Simulation summary

* BaLa2Se3 (space group P-3m1), La_Ba⁰ center, cell size N_atoms = 24: SG4 density of states within about 0.4 eV of the Fermi level 0.515 states/eV per atom
* Ti3MoSi4 (space group Pm), neutral Ti vacancy (site 1 of 3), 32-atom cell: GGA-PBEsol density of states within about 0.4 eV of the Fermi level 0.541 states/eV per atom
* MgHf2Zr (space group P4mm), In_Mg center, 1 of 9 replaced: r2SCAN+SOC (remark: doubtful: it includes the strain energy of another functional's geometry) substitution energy -1.09 eV
* ordered In0.25Ga0.75Sb (space group Pm), Ge_Ga center (site 2 of 3), 1 of 12 replaced: HSE theoretical gap between filled and empty levels 0.000 eV
* Mg3Y3CuZnGa (space group P3): OFR2 density of states within about 0.4 eV of the Fermi level 0.743 states/eV per atom
* TlBO3 (space group R-3c): GGA-PBEsol electron effective mass 0.33 electron masses
* SrMg4Ag2(0 0 1) slab (space group P4_2/mnm), 6.8 Å thick film: r²SCAN work function 3.32 eV
* NbVC (space group P3m1), Nb_V⁰ center (site 2 of 3), 36-atom supercell, elemental reference states: HSE (remark: doubtful: it includes the strain energy of another functional's geometry) formation energy -0.23 eV
* HfZrMoZn (space group F-43m): GGA-PBEsol formation energy -0.12 eV per atom
* Y3NiCu2Al3 (space group P31m), Cu_Y⁰ center, cell size N_atoms = 27: HSE density of states within about 0.4 eV of the Fermi level 0.543 states/eV per atom
* Nb2V3Fe (space group P63/mmc), (10-10) surface, 8.6 Å film: r2SCAN+rVV10 surface energy 3.16 J/m²
* MgIn2HfO6 (space group R3), Va_In⁰ center (site 1 of 2), cell size N_atoms = 40: optB86b-vdW net spin moment of the cell 2.997 μB, largest spin moment on one atom 0.499 μB
* Mg3Ir2PdIn3 (space group P-62m): GGA-PBEsol bulk modulus 111 GPa
* V2NbTa2C5(1 1 0) slab (space group I4/mmm), 6.5 Å thick film: HSE theoretical band gap 0.00 eV
* Zr3Ta5C8 (space group C2/m), Va_C⁰ center (site 3 of 4), cell size N_atoms = 48: HISS density of states within about 0.4 eV of the Fermi level 0.193 states/eV per atom
* Ti2NiPtAl10 (space group I4/mmm): EAM (force field) (remark: doubtful: it relaxed to a cell whose proportions differ from the given one's by over 8%) elastic Debye temperature 292.5 K
* CuNb2O6, (100) film, about 11 Å thick (on the ordered crystal's own axes), with Se for the outermost O: GGA-PBEsol (remark: doubtful) largest spin moment on one atom 0.425 μB
* LaZnSi(11-20) slab (space group P6_3/mmc), 8.3 Å thick film: r²SCAN density of states within about 0.2 eV of the Fermi level 0.629 states/eV per atom
* ZrTa2C(1 0 0) slab (space group Cmmm), 4.8 Å thick film: HSE (remark: doubtful: it includes the strain energy of another functional's geometry) surface energy 2.33 J/m²
* Bi3O4Br (space group P4/mmm): GW (G0W0 from HSE06) theoretical widest gap near the Fermi level 1.866 eV, theoretical gap between filled and empty levels 1.866 eV
* Co3Zn2Ge2, slab model of the (0001) surface, slab thickness of about 13 Å, indexed in the ordered cell, Zn atoms nearest the surface replaced with Ag: HSE work function 3.83 eV
* Mn2CoFe3 (space group P-3m1): r2SCAN-L (remark: doubtful: it includes the strain energy of another functional's geometry) energy of mixing from CoFe and MnFe in the Pm-3m structure 43.50 meV/atom
* Ag3NO3Se (space group R3c), Bi_Se center, 1 of 4 replaced: BLYP (remark: doubtful: it includes the strain energy of another functional's geometry) substitution energy 0.72 eV
* InAl2PSb2(11-20) slab (space group P3m1), 4.3 Å thick film: PET-MAD-S 1.6 (machine-learned potential) surface energy 0.44 J/m²